Calculated properties

Ag2AlGaAs2I2 (100) (C2), 15.3-Å-thick slab by HSE06@PBE => computed minimum vertical band gap 1.500 eV
NbW2MoSe8 (Pmm2) by r²SCAN+D3(BJ) => lattice parameter along the a axis 3.343 Å, b-axis lattice constant 12.89 Å, lattice constant c 5.790 Å
GdPd2P2 (I4/mmm), Pt substituting for Pd, 1 in 10 by DFT-PBE => electronic density of states near the Fermi level (within about 0.4 eV) 0.561 states/eV per atom, spin polarisation in the vicinity of the Fermi level -41.86 %, total spin magnetic moment of the cell 34.45 μB, max. atomic spin moment m_s 6.893 μB
Na4SeS5 (Cm) by PET-OMat-S+D3(BJ) (machine-learned potential) => polycrystalline transverse sound velocity 2.164 km s⁻¹, Debye characteristic temperature from elastic data 263.1 K
HfZrO4 (P-4m2), neutral Hf-site vacancy, supercell size: 24 atoms by DFT-PBE => total spin magnetic moment of the cell 4 μB, max. atomic spin moment m_s 0.576 μB
FeSi, (001) film, about 9 Å thick, with Ni for the outermost Fe by DFT-PBEsol => work function Φ 4.71 eV
Li2Sc2TeSe3 (R3m) by revPBE => heat of formation -1.28 eV per atom
ZrPtSi2 (Pmn21), Cu substituting for Pt, 1 in 8 by DFT (r2SCAN) => electronic density of states near the Fermi level (within about 0.4 eV) 0.311 states/eV per atom
Pb2SSe (010) (C2/m), 4.2-Å-thick slab by DFT-PBEsol (remark: doubtful: it includes the strain energy of another functional's geometry) => surface energy per unit area 0.34 J/m²
HfTiSe2Te2 (P2/m) by DFT (LDA) => electronic density of states near the Fermi level (within about 0.2 eV) 0.304 states/eV per atom
HfTiO4 (P2/c), (001) surface, 7.6 Å film by DFT-PBEsol => CBM depth below vacuum 3.72 eV
SnSi (100) (Pmma), 4.2 Å thick hydrogen-passivated film by DFT-PBE => distance between the slab's top and bottom atomic planes, not counting H 2.132 Å, shortest distance between non-H atoms 2.347 Å
PtPdSe4 (P21/c) by DFT-PBEsol => mean atomic volume 21.9 Å³ per atom
theta-Al2O3 (C2/m), N substituting for O (site 2 of 3), 16.7% N by PBE+D4 => total spin magnetic moment of the cell 1 μB, max. atomic spin moment m_s 0.877 μB
TaRe2 (110) (I4/mmm), 8.9-Å-thick slab by DFT-PBE (remark: doubtful: it includes the strain energy of another functional's geometry) => surface energy per unit area 2.79 J/m²
HfCo2Si (P4/mmm) by PET-OMat-S (machine-learned potential) (remark: without LO-TO splitting) => top zone-centre optical mode 336 cm^-1